First-principles data

Within GGA-PBEsol, a (110)-oriented film of TaNi2Al (about 13 Å thick, with cobalt in place of the outermost nickel) is found to have a density of states within about 0.2 eV of the Fermi energy of 0.721 states/eV per atom.
gamma′-trinickel aluminide(311) surface [Pm-3m, cubic] (6.4 Å thick film) was studied in r²SCAN (remark: doubtful: it includes the strain energy of another functional's geometry), where its surface energy γ equals 2.56 J/m2.
Hf-site Pb (Pb(Hf)) in OII-hafnia (1 in every 8 substituted) was studied in TASK, where its calculated widest DOS gap near the Fermi level E_F equals 2.203 eV and its calculated HOMO-LUMO gap equals 2.203 eV. Measurements on HfO2 (phase not stated) find a band gap of 6.0 eV (gate dielectric).
Within r2SCAN+D3(BJ), S-site N (N(S)) (site 2 of 7) in monoclinic Nb2Mo2S7Se [Pm, monoclinic] (1 in every 14 substituted) is found to have a unit cell dimension a of 5.646 Å, a cell length b of 3.256 Å, a length of lattice vector c of 12.31 Å, an avg. dopant–NN distance (3 neighbors) of 1.998 Å and a relative change in volume per atom of -0.799 %.
Within r²SCAN, P-site Br (Br(P)) in chalcopyrite magnesium silicon phosphide [I-42d, tetragonal] (1 in every 32 substituted) is found to have a unit cell dimension a of 5.716 Å, a length of lattice vector c of 10.30 Å and a relative change in volume per atom of 0.861 %.
Within HSE06, a neutral Ti-site vacancy (V(Ti)) in tetragonal CoTi2Si2 [P4/mbm, tetragonal] (30-atom cell, chemical potentials of the pure elements) (remark: doubtful: it includes the strain energy of another functional's geometry) is found to have a defect formation enthalpy ΔH_f of 3.29 eV.
hexagonal IrCo5(10-10) surface [P-62m, hexagonal] (11.3 Å thick film) was studied in GGA-PBEsol, where its density of states within about 0.2 eV of the Fermi energy equals 1.120 states/eV per atom, its spin polarization ratio near the Fermi energy equals -36.59 % and its largest atomic spin magnetic moment equals 1.956 μ_B.
Sr-site Hf (Hf(Sr)) (next to 3 Au and 4 Cu) in monoclinic Sr2AuCu [P21/m, monoclinic] (1 in every 16 substituted) was studied in r²SCAN, where its density of states within about 0.4 eV of the Fermi energy equals 0.564 states/eV per atom.
tetragonal Co4IrPtPd2Si4 [I-42m, tetragonal] was studied in r²SCAN, where its calculated band gap equals 0.00 eV.
CuAl2-type AgIn2 was studied in GGA-PBEsol, where its theoretical density equals 8.582 g/cm^3, its mean nearest-neighbor separation equals 2.902 Å and its average distance between Ag and its 10 nearest neighbours equals 2.912 Å.
Within GGA-PBEsol, orthorhombic La5PAs4 [Immm, orthorhombic] is found to have a unit cell dimension a of 4.303 Å, a cell length b of 6.083 Å, a length of lattice vector c of 21.50 Å, a theoretical density of 6.048 g/cm^3, a mean nearest-neighbor separation of 3.030 Å and a min. internuclear distance of 3.005 Å.
orthorhombic MgBeC2N4 [C222, orthorhombic] was studied in r²SCAN, where its alloy formation enthalpy from the I-4m2 parent compounds BeCN2 and MgCN2 equals -0.719 meV/atom.
Within GGA-PBEsol, monoclinic Pb4CdSe2Te3 [Cm, monoclinic] is found to have an atomic volume of 30.0 Å³/atom.
Within HSE06, monoclinic Cd2HgTe3(010) surface [Cc, monoclinic] (20.7 Å thick film) is found to have a calculated direct band gap of 1.356 eV.
Within HSE06, tetragonal ScRuCoP2(100) surface [I-4m2, tetragonal] (5.7 Å thick film) is found to have a calculated band gap of 0.00 eV.
Within PBE0, orthorhombic KNaPdSe2 [Cmc21, orthorhombic] is found to have a calculated widest DOS gap near the Fermi level E_F of 2.486 eV and a calculated HOMO-LUMO gap of 2.486 eV.
A (100)-oriented film of YInGaN3 (thickness: approx. 11 Å, indexing: ordered cell, substitution: Sb for outermost N) was studied in HISS, where its CBM depth below vacuum equals 3.90 eV.
trigonal BaInTeO6 [P312, trigonal] was studied in GGA-PBEsol (remark: without LO-TO splitting), where its highest-frequency Γ mode without LO–TO splitting equals 651 cm⁻¹.
A neutral Sb-site vacancy (V(Sb)) (site 5 of 6) in monoclinic Ga7AlAs2Sb6 [Pm, monoclinic] (32-atom cell, chemical potentials of the pure elements) was studied in HSE06 (remark: doubtful: it includes the strain energy of another functional's geometry), where its defect formation enthalpy ΔH_f equals 3.06 eV.
tetragonal MgSc4Ag5(110) surface [P4/mmm, tetragonal] (9.4 Å thick film) was studied in PET-OMat-S (machine-learned potential), where its surface energy γ equals 0.96 J/m2.
Y-site Sc (Sc(Y)) in hexagonal Y3MnAl3Si2 [P-62m, hexagonal] (1 in every 9 substituted) was studied in r²SCAN (remark: not the ground state; doubtful: it includes the strain energy of another functional's geometry), where its substitution energy equals 0.20 eV.
Al substituting for Ga in AgCd2GaS4 [Pmn21] (1 in 4) was studied in HSE06, where its unit cell dimension a equals 8.200 Å, its cell length b equals 6.942 Å, its length of lattice vector c equals 6.638 Å, its avg. dopant–NN distance (4 neighbors) equals 2.263 Å and its relative change in volume per atom equals -0.221 %.
Within r2SCAN+SOC, Cu substituting for Li in LiIrSn4 [Fmmm] (1 in 4) is found to have a density of states within about 0.4 eV of the Fermi energy of 0.211 states/eV per atom.
A neutral vanadium-on-Ti antisite (12-fold site) in orthorhombic TiVCSi [Pmm2, orthorhombic] (cell size N_atoms = 32) was studied in GGA-PBEsol, where its density of states within about 0.4 eV of the Fermi energy equals 0.646 states/eV per atom.